Calculations on the band of the C-C stretch of CH bonded to two C and Hf (mixed with the bend of CH bonded to two C and Hf; the 2nd highest in wavenumber of 3 such; 6 modes per cell) at the reacting site after the step O-H* + Hf(MeCp)2Me(OMe) → O-Hf(MeCp)2(OMe)* + CH4 on α-cristobalite SiO2(101) surface with 4.9 single silanol groups per nm² (computational cell 1.6 nm² in area) with DFT-PBEsol (remark: not checked against measurements; the product may have lower forms; rough, from few k-points) yield an infrared intensity per cell, sum of the two in-plane polarizations of 21 km/mol.
With r2SCAN+rVV10, we obtain for the band of the bend of OH bonded to two Al (the 3rd highest in wavenumber of 3 such; one mode per cell) at the reacting site before the step O-H* + Hf(MeCp)2Me(OMe) → O-Hf(MeCp)2(OMe)* + CH4 on hydroxylated alpha-Al2O3 (0001) carrying 15.3 × 10¹⁴ bridging OH/cm² (computational cell 1.4 nm² in area) (remark: not checked against measurements; less sure, as it couples to atoms that were held) an IR intensity per cell with the field normal to the surface of 1.6 km/mol.
With rev-vdW-DF2, we obtain for the band of the Si-H stretch of SiH bonded to Ge and two Si (one mode per cell) at the reacting site before the step SiH2Cl2(g) → SiH2Cl* + Cl* (at two bonded surface atoms (bare Ge and bare Ge)) on otherwise H-passivated (110) surface of Si (computational cell 1.3 nm² in area) (remark: not checked against measurements) an IR intensity per cell with the field normal to the surface of 6.2 km/mol.
With r2SCAN+rVV10, we obtain for the band of the Hf-Cl stretch of Cl bonded to two Hf (one mode per cell) at the reacting site after the step O-H* + O-HfCl3* → (O)2HfCl2* + HCl (earlier: HfCl4 binds at O-H and loses Cl as HCl) on hydroxylated monoclinic HfO2(-111), with 2.3 terminal OH and 2.3 bridging OH per nm² (1.3 nm² cell) (remark: not checked against measurements; the product may have lower forms) an IR intensity per cell with the field normal to the surface of 7.8 km/mol.
With rev-vdW-DF2, we obtain for the band of the Ge-H stretch of GeH bonded to three Ge (2 modes per cell) at the reacting site after the step PH3(g) → PH2* + H* (at two bonded surface atoms (bare Ge and bare Ge)) on otherwise H-passivated (110) surface of Ge (computational cell 1.4 nm² in area) (remark: not checked against measurements; the product may have lower forms) an IR intensity per cell with the field normal to the surface of 22 km/mol.
With r2SCAN+rVV10, we obtain for the band of the wag of NH2 bonded to Al (mixed with the rock of NH2 bonded to Al; the 2nd highest in wavenumber of 3 such; 2 modes per cell) on AlN(0001) with NH3 on one quarter of the topmost Al atoms and NH2 on all the others (computational cell 1.0 nm² in area) (remark: not checked against measurements; the slab has an unscreened polarization field) an IR intensity per cell with the field normal to the surface of 0.1 km/mol.
With rev-vdW-DF2, we obtain for the band of the Si-N stretch of NH2 bonded to Si (mixed with the motion of the slab's own bonds; skeletal bend at Si bonded to four N; 9 modes per cell) on β-Si3N4(0001) (NH2: 6.0 nm⁻², NH: 6.0 nm⁻²) (computational cell 1.5 nm² in area) (remark: not checked against measurements) an IR intensity per cell with the field normal to the surface of 170 km/mol.